Computed values

Ba$_{2}$AlSi (barium aluminum silicide) (space group Amm2), (0 0 1) face / RPBE / energy of nitrogen adsorption with the revised Perdew–Burke–Ernzerhof (RPBE) functional: -0.71 eV
hexagonal GST-147 (space group P-3m1) / hybrid DFT (HSE06) / calculated minimum direct band gap: 0.54 eV / calculated fundamental gap including spin–orbit effects: 0.09 eV; vs measured: GeSb4Te7 (amorphous): optical gap = 0.5 eV (film, optical transmission)
intermetallic ScTi$_{7}$Al$_{24}$ (space group P4/mmm) / DFT (r2SCAN) / density: 3.36 g/cc / energy relative to competing phases: 26 meV atom⁻¹ / crystal binding energy relative to isolated atoms: 4.26 eV per atom / density of states at the Fermi level: 0.42 per eV per atom
intermetallic Ba$_{3}$Sn$_{4}$Bi (space group I4/mcm) / r2SCAN+rVV10 / bulk modulus B: 32 GPa
(1 1 0)-oriented intermetallic SrIrGa$_{3}$ surface (space group Cmcm) / RPBE / energy of hydrogen adsorption with the revised Perdew–Burke–Ernzerhof (RPBE) functional: -0.13 eV
C2 N1 Ti6 (space group C2/m) / DFT (r2SCAN) / bulk modulus B: 147 GPa
intermetallic Ba$_{2}$Mg$_{17}$ (space group R-3m) / DFT (r2SCAN) / density: 2.26 g/cc / energy relative to competing phases: -7 meV atom⁻¹ / crystal binding energy relative to isolated atoms: 1.81 eV per atom / density of states at the Fermi level: 0.51 per eV per atom
spinel magnesium orthogermanate / PBE0 / calculated band gap: 6.0 eV; vs measured: Mg2GeO4 (spinel, Fd-3m): optical gap = 5.1 eV (film, spectroscopic ellipsometry)